formula & case & functional & remark & result \\
\hline
clean (100)-oriented TiN surface & reaction [CH3O]* + Ru(dmbd)(CO)3 → [CH3O]Ru(dmbd)(CO)2* + CO (Ru(dmbd)(CO)3 = tricarbonyl(2,3-dimethylbutadiene)ruthenium) at a full inhibitor layer of trimethoxy(propyl)silane (bound by Si(nPr)(OMe)3 → SiC5H13O2* + CH3O*; 1.7 per nm²), less one molecule per cell,, 1.78 nm² slab cell, gas phase at 10 Pa & transition-state theory on optB88-vdW//r2SCAN+rVV10 & not checked against measurements; from a constrained structure, not a true saddle; its electronic state is in doubt; the constraint may raise the top; with estimated vibrations & log10 of the rate constant from the adsorbed state in s⁻¹ at 250 °C -11.0 \\
originally bare rutile-type TiO2(110) slab with 3.5 O nm⁻² removed and 2 F added in place of each & reaction O(surface) + 2 HF(g) → 2 F(surface) + H2O(g), 1.15 nm² surface cell & rev-vdW-DF2//r2SCAN+rVV10 & not checked against measurements; sensitive to the slab's thickness & mean ΔE_rxn from zero up to this coverage -1.52 eV; average ΔE of reaction over the coverage range from 2.6 per nm² to the present coverage -1.24 eV \\
α-cristobalite SiO2(101) with 4.9 single silanols per nm² & reaction O-SiMe3* + NH2 → O-SiMe2(CH2)* + NH3 (hydrogen abstraction by a radical; following O-H* + SiMe3(NMe2) → O-SiMe3* + HNMe2; the grafted Si is bonded to one O of the surface), 1.63 nm² cell & r2SCAN+rVV10 & - & transition-state interatomic distance of the N–H bond made in the reaction 1.34 Å; d(C–H) at the TS (bond cleaved) 1.27 Å; lower limit of the transition-state imaginary frequency 1280 1/cm \\
Zn migration along the Σ5 (210)[001] symmetric tilt grain boundary in fcc Cu & - & PBEsol & the same calculation in r2SCAN missed its lab check & migration energy of the Zn–vacancy pair on Cu sites along [1-20] 0.53 eV; zinc interstitial or interstitialcy migration barrier in the [001] direction 0.65 eV \\